DFT results

Calculations on a defect pair of a substitutional Sc impurity at the Hf site and a substitutional Si impurity at the Hf site in ordered Hf0.5Zr0.5O2 (space group Pc, #7) (polar orthorhombic phase, Hf and Zr in alternate (001) planes, charge -1, C1 symmetry, local vibrational mode: the 3rd highest of 3) with r²SCAN (remark: its lab check passed, but had no case like this; the structure may be metastable in r2SCAN; may lie within the host's longitudinal optical band) yield an isotope shift of the harmonic wavenumber (³⁰Si in place of ²⁸Si at the defect's Si) of -9.6 cm-1.

With r²SCAN+rVV10, we obtain for the reaction OH(surface) + 1/2 Br2(g) → Br(surface) + 1/2 O2(g) + 1/2 H2(g) on GaN (10-10) slab with every top Ga bonded to one OH and every top N to one H, after swapping 6.1 OH/nm² for Br (0.99 nm² cell) (remark: not checked against measurements) a mean reaction energy (from zero up to this coverage) of 1.55 eV.

Calculations on a defect pair of a substitutional W impurity at the Hf site and the Hf vacancy in baddeleyite-type HfO2 (net spin 2 μB at charge +2 and 1 μB at charge +1) with HISS (remark: the same atoms are lower as another defect; the pair isn't bound at some charges; such values missed their lab check) yield a vertical emission energy if radiative (electron capture at charge +2) of 3.36 eV.

With r²SCAN+rVV10, we obtain for initially bare α-Al2O3(0001), after replacing 2.9 O per nm² by S (1.37 nm² cell) (remark: a rebuilt layer, which a real surface needn't reach) a shift of the vacuum level from the unmodified surface (against the potential deep in the slab) of 2.35 eV.

Calculations on the reaction NH3* + I* → NH2* + HI* on Si/Ti-terminated Ti5Si3(0001) with r²SCAN+rVV10//rev-vdW-DF2 (remark: not checked against measurements; run without spin, with rev-vdW-DF2's change with spin added; the program warned about an electronic state) yield a reaction energy (each species adsorbed separately) of 1.95 eV.

Calculations on *RuO4 → *RuO3 + *O on CO*-precovered Ru(10-15), 8.9 CO* nm⁻² (1.35 nm² cell) with rev-vdW-DF2 (remark: the barrier may be too high, as the path starts above the reactants' lowest state; the layer rearranges into a higher form than its reference, and a lower one may exist; the search may have missed a lower arrangement of the layer; the saddle is mainly another motion than the bond's breaking) yield a Ru-O distance in the transition state (breaking bond) of 2.06 Å, a magnitude of the transition state's imaginary frequency (rigid slab) of 63 cm-1, a net Bader charge on the adsorbate in the transition state of -2.07 e and a zero-point correction to the forward barrier of -0.01 eV.

With r²SCAN, we obtain for an O atom (bonded to 3 Ga; 2.84 Å from the defect) at interstitial H (charge -1; as a hydroxyl; nearest metals Ga at 2.4 Å, Ga at 2.6 Å, Ga at 2.6 Å, Ga at 2.7 Å and Ga at 2.8 Å) in amorphous Ga2O3 (a-Ga2O3) (remark: not checked against measurements; a learned potential made the glass; metals trap two of the electrons; includes a lasting rearrangement of the glass; without the cell's charged background, about 0.2 eV higher per unit of positive charge; with the core hole its sign may differ) an initial-state O 1s binding-energy shift (relative to its element's mean in the defect-free film) of 0.30 eV and an initial-state O 1s binding-energy shift (relative to the same atom without the defect) of 0.20 eV.

With r²SCAN+rVV10, we obtain for silicon-doped tetragonal-phase Hf0.25Zr0.75O2 (P42/nmc), doping level 3.12% of cation sites (stress-free, one quasi-random Zr24Hf7SiO64 cell) (remark: this method missed its lab check) a mean static permittivity (at fixed strain) of 46.6, a lowest principal static permittivity (at fixed strain) of 19.4, a middle principal static permittivity (at fixed strain) of 60.0 and a highest principal static permittivity (at fixed strain) of 60.4.

Calculations on a substitutional Cd impurity at the Al site in tetragonal TiAl3 (space group I4/mmm, #139) (the lowest of the inequivalent sites) with r²SCAN yield a Bader charge of Cd of -1.14 e, a magnetic moment of Cd of 0 μB, a relaxation volume of 5.6 Å³, a shortest Cd-Al distance of 2.74 Å and a shortest Cd-Ti distance of 2.92 Å.

Calculations on a surface N atom (bonded to 3 Ti, and to Al of the adsorbate; level with the adsorbate-free surface's top heavy atom) beside the adsorbed product of the step N-H* + AlMe3 → N-AlMe2* + CH4 on fully NH-covered TiN(111), with NH on the N sites that continue the bulk lattice (coverage 1.08 per nm²) with PBEsol ΔSCF on r²SCAN+rVV10 geometries (remark: its lab check passed, but had no case like this; an idealized termination; the product may have lower forms) yield a core-level N 1s binding energy (from the Fermi level, calibrated to one measured line) of 396.11 eV and a core-level N 1s binding-energy shift (relative to the substrate's own line) of -1.32 eV.

Calculations on a defect pair of a substitutional P impurity at the Ge site and O at an interstitial site in zincblende Si0.5Ge0.5 (space group F-43m, #216) (an ordered alloy, charge +1, Cs symmetry, local vibrational mode: the 3rd highest of 7, mainly a stretch of Si-P) with r²SCAN yield an isotope shift of the harmonic wavenumber (³⁰Si in place of ²⁸Si at a Si 2.29 Å from the defect's P) of -4.6 cm-1.

With r²SCAN ΔSCF on r²SCAN+rVV10 geometries, we obtain for a C atom (bonded to 3 H and Al; C-Al 1.99 Å) of intact adsorbed AlMe2(OiPr) on hydroxylated monoclinic ZrO2(-111), with 4.5 bridging OH per nm² (coverage 0.75 per nm²) (remark: not checked against measurements; a bond of the surface opens) a core-level C 1s binding-energy shift (relative to C bonded to 3 H and Al in gaseous AlMe2(OiPr)) of -1.48 eV, an initial-state part of the C 1s shift (relative to C bonded to 3 H and Al in gaseous AlMe2(OiPr)) of -0.10 eV and a final-state (screening) part of the C 1s shift (relative to C bonded to 3 H and Al in gaseous AlMe2(OiPr)) of -1.38 eV.